According to BLYP, Fe substituting for Pt in CsHPtF6 in C2 (1 in 4) (remark: doubtful: it includes the strain energy of another functional's geometry) has an energy of substitution of -3.39 eV.
At the r2SCAN+SOC level, an Ag substitutional on Ta (Ag<sub>Ta</sub>) in B1 TaC (substitution level 1/27) shows an energy of substitution of 5.54 eV.
At the PBEsol level, Os substituting for Ru in half-Heusler VRuSb in F-43m (1 in 8) shows an energy of substitution of 0.49 eV.
According to PBEsol, a Zr substitutional on La (Zr<sub>La</sub>) in PtLaBN in P4/nmm (substitution level 1/8) has an energy of substitution of 1.17 eV.
At the PBEsol level, a Pt substitutional on Ni (Pt<sub>Ni</sub>) in SnNiBaGe<sub>2</sub> in I4mm (substitution level 1/5) shows an energy of substitution of -1.00 eV.
According to SG4, a Ge substitutional on Ga (Ge<sub>Ga</sub>) in Ga<sub>6</sub>Y<sub>2</sub>La in P-31m (substitution level 1/18) has an energy of substitution of -0.29 eV.
According to r2SCAN, Zn substituting for Ti in half-Heusler TiPtGe in F-43m (1 in 8) has an energy of substitution of 2.73 eV.
According to r2SCAN, a Zn substitutional on Pt (Zn<sub>Pt</sub>) (site 2 of 2) in orthorhombic Pt<sub>3</sub>Si (substitution level 1/24) has an energy of substitution of 0.32 eV.
According to r2SCAN+D3(BJ), an As substitutional on N (As<sub>N</sub>) (next to 4 In and 2 Sc) in In<sub>3</sub>Sc<sub>2</sub>YN<sub>6</sub> in Pmmm (substitution level 1/24) (remark: doubtful: it includes the strain energy of another functional's geometry) has an energy of substitution of 2.96 eV.
According to HSE06, Co substituting for Fe in monoclinic FeAsO4 in P21/c (1 in 8) (remark: not the ground state; doubtful: it includes the strain energy of another functional's geometry) has an energy of substitution of 1.44 eV.
At the SevenNet-l3i5 (machine-learned potential) level, a Li substitutional on Pd (Li<sub>Pd</sub>) (next to 8 Pd and 4 Pt) in Pd<sub>3</sub>Pt<sub>2</sub> in I4/mmm (substitution level 1/15) shows an energy of substitution of -1.31 eV.
According to PET-OMat-S (machine-learned potential), Au substituting for Zn (site 2 of 3) in CaSc2Zn9 in C2/m (1 in 27) has an energy of substitution of -0.63 eV.
At the r2SCAN level, Mo substituting for V in Ag3VTe4 in Pmn21 (1 in 4) shows an energy of substitution of 1.08 eV.
According to HSE06, Hg substituting for Al in L12 TiAl3 in Pm-3m (1 in 24) has an energy of substitution of 0.43 eV.
At the WC level, an I substitutional on Cl (I<sub>Cl</sub>) (site 2 of 3) in β-Y<sub>2</sub>NCl<sub>3</sub> in C2/m (substitution level 1/18) (remark: doubtful: it includes the strain energy of another functional's geometry) shows an energy of substitution of 1.30 eV.
According to r2SCAN, a Hf substitutional on Nb (Hf<sub>Nb</sub>) (next to 8 Nb) in RuNb<sub>3</sub> in Fm-3m (substitution level 1/24) has an energy of substitution of 0.61 eV.
At the r2SCAN level, an Y substitutional on La (Y<sub>La</sub>) in Ta<sub>2</sub>LaN<sub>4</sub> in Cmcm (substitution level 1/6) shows an energy of substitution of -0.49 eV.
At the rev-vdW-DF2 level, a Si substitutional on As (Si<sub>As</sub>) in AlIn<sub>3</sub>AsSb<sub>3</sub> in P3m1 (substitution level 1/4) (remark: doubtful: it includes the strain energy of another functional's geometry) shows an energy of substitution of 1.05 eV.
According to r2SCAN, a Gd substitutional on Y (Gd<sub>Y</sub>) in Pt<sub>9</sub>TaY<sub>2</sub> in P4/mmm (substitution level 1/4) has an energy of substitution of 0.30 eV.
At the GAM level, S substituting for C (6-fold site) in Nb2VCN2 in P3m1 (1 in 8) (remark: doubtful: it includes the strain energy of another functional's geometry) shows an energy of substitution of 1.35 eV.
At the PBEsol level, Nb substituting for Ga in chalcopyrite AgGaSe2 in I-42d (1 in 8) shows an energy of substitution of 1.32 eV.
At the SevenNet-0 (machine-learned potential) level, a Mg substitutional on Ca (Mg<sub>Ca</sub>) (14-fold site) in Sn<sub>3</sub>Ca<sub>9</sub>O<sub>2</sub> in P-3m1 (substitution level 1/18) shows an energy of substitution of 1.11 eV.
According to PBEsol, P substituting for Cu in orthorhombic Cu2GeSe3 in Imm2 (1 in 10) (remark: doubtful: it relaxed to a cell whose proportions differ from the given one's by over 8%) has an energy of substitution of 2.30 eV.
According to r2SCAN, a Re substitutional on W (Re<sub>W</sub>) (6-fold site) in W<sub>5</sub>Si<sub>3</sub> in C2/c (substitution level 1/20) has an energy of substitution of 0.06 eV.